WRe2Ge (Fm-3m)
functional: r2SCAN
magnetic moment per atom: 0.00 Bohr magnetons per atom

Ba2AsF (I-42d, #122)
functional: HSE06+D3
enthalpy of formation: -2.17 eV per atom